Simulation summary

Within rMS-RPBEl, tetragonal RhCo₂Ni(110) in #99 (film 7.2 angstroms in thickness) (remark: doubtful: it includes the strain energy of another functional's geometry) is found to have a surface energy γ of 2.23 J/m².